Simulation summary

DFT (r2SCAN) gives a free-standing 3.02 nm thick (0001) film of hexagonal MoP (P-6m2) (19 atomic layers, both faces Mo-terminated, 300 K, current along [11-20], by projection on atomic spheres) a ballistic conductance projected onto layer 1 from the top (Mo), normalised to the total of 10.9 %, a ballistic conductance projected onto layer 2 from the top (P), normalised to the total of 0.4 %, a ballistic conductance projected onto layer 3 from the top (Mo), normalised to the total of 11.9 %, a ballistic conductance projected onto layer 4 from the top (P), normalised to the total of 0.6 %, a ballistic conductance projected onto layer 5 from the top (Mo), normalised to the total of 8.8 % and a ballistic conductance projected onto layer 6 from the top (P), normalised to the total of 0.6 %.
DFT-PBEsol predicts that a free-standing 0.8 nm thick (110) film of CoAl (Pm-3m) (4 atomic layers, with 8.9 N atoms/nm² adsorbed in an ordered layer on the top face, 300 K, current along [001], by projection on atomic spheres) (remark: the adsorbed layer is unstable against desorbing as molecules) has a fraction of the ballistic conductance carried by the adsorbed N atoms of 7.5 %, a relative contribution of atomic layer 1 from the top (aluminum and cobalt) to the ballistic conductance of 27.2 %, a relative contribution of atomic layer 2 from the top (aluminum and cobalt) to the ballistic conductance of 20.3 %, a relative contribution of atomic layer 3 from the top (aluminum and cobalt) to the ballistic conductance of 17.9 % and a relative contribution of atomic layer 4 from the top (aluminum and cobalt) to the ballistic conductance of 27.2 %.
DFT (r2SCAN) gives a free-standing 3.06 nm thick (001) film of NiSi (Pnma) (44 atomic layers, both faces Si-terminated and cut 0.59 Å above the next Ni layer, 300 K, current along [010], by projection on atomic spheres) (remark: a slightly lower magnetic state may exist) a ballistic conductance projected onto layer 13 from the top (Si), normalised to the total of 0.9 %, a ballistic conductance projected onto layer 14 from the top (Ni), normalised to the total of 3.6 %, a ballistic conductance projected onto layer 15 from the top (Ni), normalised to the total of 3.4 %, a ballistic conductance projected onto layer 16 from the top (Si), normalised to the total of 0.9 %, a ballistic conductance projected onto layer 17 from the top (Si), normalised to the total of 0.9 % and a ballistic conductance projected onto layer 18 from the top (Ni), normalised to the total of 3.3 %.
DFT (r2SCAN) predicts that a free-standing 3.06 nm thick (111) film of cubic TiN (Fm-3m) (25 atomic layers, both faces Ti-terminated, 300 K, current along [10-1], by projection on atomic spheres) (remark: magnetic here, unlike the bulk, perhaps spuriously) has a ballistic conductance projected onto layer 13 from the top (Ti), normalised to the total of 7.7 %.
DFT (r2SCAN) predicts that a free-standing 0.76 nm thick (100) film of Rh (Fm-3m) (4 atomic layers, with 6.9 N atoms/nm² adsorbed in an ordered layer on the top face, 300 K, current along [011], by projection on atomic spheres) has a fraction of the ballistic conductance carried by the adsorbed N atoms of 1.8 %, a layer-resolved ballistic conductance fraction (layer 1 from the top) of 20.3 %, a layer-resolved ballistic conductance fraction (layer 2 from the top) of 24.3 %, a layer-resolved ballistic conductance fraction (layer 3 from the top) of 26.0 % and a layer-resolved ballistic conductance fraction (layer 4 from the top) of 27.5 %.
DFT (r2SCAN) gives a free-standing 1.07 nm thick (100) film of cubic Cu (Fm-3m) (6 atomic layers, with 7.8 O atoms/nm² adsorbed in an ordered layer on the top face, 300 K, current along [011], by projection on atomic spheres) a layer-resolved ballistic conductance fraction (layer 6 from the top) of 15.7 %.
DFT (r2SCAN) predicts that a free-standing 1.04 nm thick (100) film of cubic RuAl (Pm-3m) (7 atomic layers, both faces Al-terminated, with 5.6 F atoms/nm² adsorbed in an ordered layer on the top face, 300 K, current along [010], by projection on atomic spheres) has a ballistic conductance projected onto layer 6 from the top (Ru), normalised to the total of 18.8 % and a ballistic conductance projected onto layer 7 from the top (Al), normalised to the total of 1.2 %.
DFT (r2SCAN) gives a free-standing 1.77 nm thick (001) film of tetragonal NbAs (I41md) (12 atomic layers, unlike faces with the top one Nb-terminated, with 8.3 N atoms/nm² adsorbed in an ordered layer on the top face, 300 K, current along the less conductive in-plane <100> axis, by projection on atomic spheres) a fraction of the ballistic conductance carried by the adsorbed N atoms of 6.8 %, a ballistic conductance projected onto layer 1 from the top (Nb), normalised to the total of 11.9 %, a ballistic conductance projected onto layer 2 from the top (As), normalised to the total of 5.2 %, a ballistic conductance projected onto layer 3 from the top (Nb), normalised to the total of 16.1 %, a ballistic conductance projected onto layer 4 from the top (As), normalised to the total of 2.0 % and a ballistic conductance projected onto layer 5 from the top (Nb), normalised to the total of 9.0 %.